DFT results

Q: What does PBEsol on r2SCAN geometries give for the recoil ejection of WF from the surface of clean W(110) + 3.5 F/nm² (kick along the outward normal to the group WF as a whole with ligands that it shared with its neighbours, which has 10 W-W and 1 F-W bonds to the surface and whose W lies 1.57 Å below the highest atom, 0.85 nm² cell at 0 K) (remark: the same calculation in r2SCAN missed its lab check on differences between elements' cohesive energies)?
A: The neutral WF removal energy at frozen geometry is 11.67 eV.

Q: What does LAK on r2SCAN geometries give for a Zn atom (bonded to 4 O; 3.78 Å from the defect) at an O vacancy holding one H (charge -1; as H on metal; the missing O was bonded to 1 In, 1 Ga and 2 Zn; nearest metals Zn at 1.9 Å, Zn at 2.0 Å, Ga at 2.0 Å, In at 2.2 Å and Zn at 2.8 Å) in amorphous In-Ga-Zn oxide (In:Ga:Zn = 1:3:6) (remark: such values missed their lab check; a learned potential made the glass; it may ionize in a larger cell; metals trap two of the electrons, and in HSE06 such forms are almost never as stable as charge +1)?
A: The QCC C_Q for Zn-67 is 22.5 MHz.

Q: What does DFT-r2SCAN give for B on Si's site with added H near the interface of SiO2 on Si(001) (model 2) (0.6 Å into the amorphous SiO2 from interface 1) (remark: one site in one model; not checked against measurements)?
A: The hydrogen binding energy (positive when bound, relative to the free atom) for a charge-conserving reaction at q = +1 is 1.33 eV, the hydrogen binding energy (positive when bound, relative to the free atom) for a charge-conserving reaction at q = 0 is 3.10 eV, the binding energy referenced to a single H atom in vacuum (p-type limit with E_F at the Si VBM, positive for exothermic binding) is 3.09 eV, the BE relative to gas-phase atomic H (E_F = (E_C + E_V)/2 of Si, positive = favorable binding) is 3.10 eV and the BE relative to gas-phase atomic H (E_C − E_F = 0 in Si, positive = favorable binding) is 3.04 eV.

Q: What does DFT-HSE06 give for an O vacancy with added H near the interface of orthorhombic HfO2(100) on amorphous SiO2 (in orthorhombic HfO2, 0.7 Å from interface 1) (remark: one site in one model; this method missed its lab check)?
A: The Fermi-contact term A_iso for Hf-177, atom of highest spin density, q = 0 is -7.3 MHz.

Task: estimate the DFT-r2SCAN result for a complex of substitutional Zn on the Ga site and substitutional Zr on the Ga site in β-gallium sesquioxide (most favourable atomic arrangement for each defect charge) (remark: not checked against measurements).
Answer: lowest eigenvalue of the elastic dipole tensor in charge state 0 (positive for lattice expansion) 12.6 eV, intermediate eigenvalue of the elastic dipole tensor in charge state 0 (positive for lattice expansion) 14.1 eV and highest principal component of the elastic dipole tensor, P_max (charge state 0, positive for expansion of the host) 14.3 eV

Q: What does optB88-vdW//rev-vdW-DF2 give for the step in which adsorbed CHCHCCH(O)CH2CH2CC and adsorbed O react to give adsorbed CCHCCH(O)CH2CH2CC and adsorbed OH on Ir(100) (remark: the same calculation in rev-vdW-DF2 missed its lab check)?
A: The reaction barrier referenced to the separately adsorbed reactants is 0.93 eV.

Q: What does LC-ωPBE-D3(BJ)/SMD//B3LYP-D4 with no outer waters and a literature proton hydration energy give for the aqueous equilibrium [Pb(C2HO4)(H2O)2]⁺ ⇌ [Pb(C2O4)(H2O)2] + H⁺ (ligand, in any protonation state: oxalate) (remark: the same calculation in ωB97M-V/SMD missed its lab check; the method's mean absolute error on like measurements is 4.1 log units)?
A: The −log₁₀ K_a (T = 25 °C) is 0.3.

Q: What does DD-RSH-CAM give for Bi on Zn's site in zinc-blende ZnSe (space group F-43m) (remark: spin-orbit coupling matters here, and is left out; a lower state may be missing)?
A: The (+/0) donor level above the valence band is 2.35 eV, the (+/0) donor level below the conduction band is 0.73 eV, the (0/−) acceptor level above the valence band is 2.90 eV and the (0/−) acceptor level below the conduction band is 0.18 eV.

Q: What does DFT-r2SCAN give for W diffusing interstitially in zircon (ZrSiO4) (path: the lowest for long-range travel along one line, charge +2) (remark: a change of spin could lower the barrier; not checked against measurements)?
A: The E_m is 1.13 eV and the migration volume (positive if pressure raises the barrier) is 3.3 Å3.

Task: estimate the LAK on r2SCAN geometries result for Zn2SnO4 (P4122), with 6.25% of Zn replaced by W (1.5 × 10^21 cm^-3) (periodically repeated neutral dopants, site with 6 O neighbors and point symmetry 2, r2SCAN lattice constants of the pristine host, no SOC) (remark: not checked against measurements).
Answer: dopant-induced energy shift of the lowest level arising from conduction-band-edge splitting in the majority-spin channel -0.129 eV, percentage spectral weight in the lowest-lying majority-spin level of the split conduction band bottom 74 %, energy change from undoped to doped crystal for the second-lowest majority-spin sublevel of the conduction band minimum 0.139 eV and share of spectral weight in the second-lowest sublevel of the split CBM, majority spin 24 %

Task: estimate the B3LYP-D4/C-PCM result for the second transition state in the aqueous cleavage of the Sn-O bond of Sn(OH)3-OGa(OH)2(H2O) (a cluster model of an oxide of In, Ga, Zn or Sn, such as IGZO or ITO) by H3PO4 (3 further explicit waters, etchant at 1 mol/L, a path on which the metal first binds the new group; at this point: Sn-O breaks and 2 H transfers).
Answer: Sn–O distance to the leaving group 2.480 Å and imaginary frequency magnitude 613 cm-1

Task: estimate the harmonic transition-state theory on RPBE//rev-vdW-DF2 result for the reaction Rh(Me-amd)(CO)2* → Rh(CH3NC(CH3)NCH2)(CO)2* + H* on Rh(111) precovered with 10.2 Si per nm² (1.57 nm² cell, Me-amd: N,N'-dimethylacetamidinate) (remark: the surface itself rearranges; may be too fast, as any rise to the separated fragments isn't counted).
Answer: decadic logarithm of the forward rate coefficient in s⁻¹ at 200 °C -2.2, decadic logarithm of the forward rate coefficient in s⁻¹ at 300 °C 0.4 and decadic logarithm of the forward rate coefficient in s⁻¹ at 400 °C 2.3

Task: estimate the PBEsol at r2SCAN's lattice result for Li on Zn's site next to interstitial Li in wurtzite ZnO (space group P63mc) (charge 0, Cs symmetry) (remark: the structure may be metastable in r2SCAN).
Answer: defect bond length d_Li-O (2nd shortest) 1.819 Å and minimum Li-O bond distance at the defect site 1.815 Å

Q: What does TASK on r2SCAN geometries give for bulk BAs (F-43m) in which 1.56% of the arsenic sites are occupied by carbon (impurity density 5.7×10²⁰ cm⁻³) (neutral dopants on a regular lattice, r2SCAN cell of the dopant-free crystal, SOC off) (remark: not checked against measurements)?
A: The computed E_g (undoped host) is 1.579 eV.

Task: estimate the r2SCAN+rVV10 result for Br-covered Mo(211) at a coverage of 1.0 Br atoms/nm², starting from the clean surface (0.97 nm² surface cell) (remark: from a provisional projection; r2SCAN+rVV10's magnetism here may be an artefact).
Answer: average ICOHP of the Br-Mo bonds for added Br coordinated to 2 Mo -2.54 eV and ⟨ICOBI⟩(Br–Mo), added Br, CN_Mo = 2 0.41

Q: What does DD-r2SCAN give for substitutional Tc on the Si site in α-quartz silicon(IV) oxide (space group P3_221, trigonal) (spin magnetic moments of 3 and 4 μB in charge states -2 and -3, respectively, metastable in charge state -2) (remark: an unsure charge correction)?
A: The (2−/3−) triple acceptor level above the valence band is 8.78 eV and the (2−/3−) triple acceptor level below the conduction band is 1.80 eV.

Q: What does DFT-HSE06 give for substitutional Ru on the Ga site in Ga3AlP4 (space group P-43m, cubic) (ordered alloy)?
A: The zero-phonon line for electron capture in charge state +1 is 1.44 eV, the lattice reorganization energy λ (e⁻ capture, initial q = +1) is 0.21 eV, the ⟨ħω⟩ (e⁻ capture, initial q = +1) is 33 meV, the lower bound to the Huang-Rhys S factor for electron capture at a centre in charge state +1 is 6.5, the classical electron capture barrier ΔE_b (initial charge +1) is 1.74 eV and the PL band maximum ħω_max for radiative capture of a CBM electron in charge state +1 is 1.22 eV.

Task: estimate the rev-vdW-DF2 result for an ordered monolayer of the carboxylic acid C13H10O2 (R-COOH → RCOO* + ½ H2, R = biphenyl-4-yl) on bare Co(0001) surface (packing density 3.17 molecules/nm², 1 per supercell) (remark: this kind of calculation missed its lab check).
Answer: d_SAM (top uncoated-surface atom to top adsorbate atom, excl. H) 8.7 Å

Task: estimate the PBEsol at r2SCAN's lattice result for a complex of a vacancy on the O sublattice and the H interstitial in cubic yttrium sesquioxide (space group Ia-3, cubic) (charge +1, C1 symmetry, local vibrational mode: the highest of 3) (remark: the H fills the vacancy).
Answer: harmonic wavenumber ν̃ 1038 cm-1

Q: What does DFT-r2SCAN give for the nearest metal to an H on metal at an O vacancy holding two H (charge +2) in amorphous gallium-zinc oxide (1:2 Ga:Zn) (remark: such values missed their lab check; a learned potential made the glass)?
A: The mean absolute ⁷¹Ga quadrupolar coupling constant C_Q over 4 sites where that atom is Ga is 16.6 MHz, the absolute ⁷¹Ga C_Q (lowest of 4 sites where that metal is Ga) is 11.7 MHz, the absolute ⁷¹Ga C_Q (highest of 4 sites where that metal is Ga) is 19.5 MHz and the site-to-site variation (1σ) in the magnitude of the ⁷¹Ga nuclear quadrupole coupling constant C_Q among 4 gallium sites is 3.5 MHz.

Task: estimate the r2SCAN+rVV10 result for the removal of one surface atom as Ag(g) on F-covered Ag(111) at a coverage of 3.5 F atoms/nm², starting from the clean surface (0.86 nm² surface cell) (remark: not checked against measurements; an upper bound).
Answer: E_removal (easiest site found, any ligands from the surface) 3.67 eV

Task: estimate the PBEsol + harmonic transition-state theory on rescaled r2SCAN geometries and vibrations result for B diffusing interstitially in titanium disilicide (space group Cmcm, orthorhombic) (migration through the Si site with B kicking out its occupant, in the [001] direction of maximum diffusivity) (remark: not checked against measurements; one hop wasn't confirmed by a DFT saddle, so a barrier may be higher; most of the impurity would be trapped at vacancies, so a measured diffusivity would be lower; reaching this path from the most stable site may cost more).
Answer: base-10 logarithm of the diffusivity D (m²/s) at 100 °C -23.7, base-10 logarithm of the diffusivity D (m²/s) at 400 °C -15.8, base-10 logarithm of the diffusivity D (m²/s) at 800 °C -12.1, activation energy for diffusion from the Arrhenius slope at 400 °C 1.31 eV and log₁₀ of the diffusivity prefactor in m²/s at 400 °C -6.0

Task: estimate the DFT-HSE06 result for a complex of substitutional La on the Hf site and substitutional Ta on the Hf site in hafnium zirconate (space group Pc, monoclinic) (polar orthorhombic phase, Hf and Zr in alternate (001) planes, charge -1, spin 1/2, about C1 symmetry, nucleus: Hf with 7 O at 2.04 to 2.27 Å, 5.11 Å from the atom with the most spin) (remark: hardly checked against measurements for such a metal; the isotropic part lacks core polarization).
Answer: smallest-magnitude principal value of the ¹⁷⁷Hf hyperfine tensor 1.06 MHz, ¹⁷⁷Hf HFC principal value A_ii (second largest in magnitude) 1.10 MHz and largest-magnitude principal value of the ¹⁷⁷Hf hyperfine tensor 1.18 MHz

Task: estimate the RPBE//rev-vdW-DF2 result for AlCl3 adsorbed on Al-terminated θ-CuAl2(001) precovered with 3.8 (Cp) per nm² (surface cell area 1.83 nm²) (remark: the same calculation in rev-vdW-DF2 missed its lab check on clean surfaces; the surface itself rearranges; the search may have missed a lower arrangement of the layer; the clean surface's cell may differ in width; it binds differently on the clean surface).
Answer: shift in adsorption energy vs. the clean surface (positive if weaker) 0.65 eV